DFT results

HSE06, as a correction to r²SCAN+rVV10 run on hexagonal O3TiZn (10-14) surface, against: water finished: ionisation energy by HSE06 = 8.31 eV, electron affinity by HSE06 = 3.54 eV
HSE06, as a correction to r²SCAN+rVV10 run on Li3Ni4SbO8 in C2/m, (10-1) surface (remark: a learned potential puts a cut that couldn't be used 0.60 J/m² lower) finished: ionisation energy by HSE06 = 5.82 eV, electron affinity by HSE06 = 2.54 eV
HSE06, as a correction to r²SCAN run on MgO (110) surface in F-43m, atoms: as cut finished: ionisation energy by HSE06 = 6.46 eV, electron affinity by HSE06 = 1.19 eV [experimental value: MgO (Fm-3m): ionisation energy 9.1 eV (UPS), electron affinity 1 eV]
HSE06, as a correction to r²SCAN+rVV10 run on Cu2ZnGeTe4 in I-4, (100) surface (remark: a learned potential puts a cut that couldn't be used 0.13 J/m² lower) finished: ionisation energy by HSE06 = 4.86 eV, electron affinity by HSE06 at the most stable face = 4.14 eV
HSE06, as a correction to r²SCAN+rVV10 run on Ba2H4Pd (010) surface in Pnma finished: ionisation energy by HSE06 = 3.74 eV, electron affinity by HSE06 = 1.38 eV
HSE06, as a correction to r²SCAN+rVV10 run on AlBCu2Se4 (102) surface in I-4, against: water finished: ionisation energy by HSE06 = 5.85 eV, electron affinity by HSE06 = 3.22 eV
HSE06, as a correction to r²SCAN+rVV10 run on chalcopyrite ZnSiP2 in I-42d, (110) surface finished: ionisation energy by HSE06 = 5.89 eV, electron affinity by HSE06 at the most stable face = 3.93 eV
HSE06, as a correction to r²SCAN+rVV10 run on DyKTe2 (10-14) surface in R-3m, atoms: as cut (remark: 4f levels left out) finished: ionisation energy by HSE06 = 4.64 eV, electron affinity by HSE06 = 2.72 eV
HSE06, as a correction to r²SCAN run on LiNbO3-type MgO3Sn (11-20) surface, against: InP finished: ionisation energy by HSE06 = 9.04 eV, electron affinity by HSE06 = 4.89 eV
HSE06, as a correction to r²SCAN run on olivine-type Cd2GeO4 in Pnma, (100) surface, against: water finished: ionisation energy by HSE06 = 6.88 eV, electron affinity by HSE06 = 4.07 eV
HSE06, as a correction to r²SCAN+rVV10 run on MgZrO3 in R-3, (11-20) surface finished: ionisation energy by HSE06 = 8.39 eV, electron affinity by HSE06 = 2.19 eV
HSE06, as a correction to r²SCAN+rVV10 run on BaO3Se (001) surface in P2_1/m (remark: about 0.3 eV more on a face of like energy) finished: ionisation energy by HSE06 = 6.28 eV, electron affinity by HSE06 = 1.16 eV
HSE06, as a correction to r²SCAN+rVV10 run on Ca4O5Zn (130) surface in I4 finished: ionisation energy by HSE06 = 5.13 eV, electron affinity by HSE06 = 0.18 eV
HSE06, as a correction to r²SCAN+rVV10 run on Hf2N2O (11-3) surface in P1 finished: ionisation energy by HSE06 = 6.12 eV, electron affinity by HSE06 at the most stable face = 3.06 eV
HSE06, as a correction to r²SCAN+rVV10 run on Nd2TeS2 in P-3m1, (0001) surface (remark: about 0.8 eV less on a face of like energy; 4f levels left out) finished: ionisation energy by HSE06 = 6.18 eV, electron affinity by HSE06 at the most stable face = 3.85 eV
HSE06, as a correction to r²SCAN+rVV10 run on Ag2HgSSe3Sn (11-2) surface in Cm finished: ionisation energy by HSE06 = 5.80 eV, electron affinity by HSE06 = 5.19 eV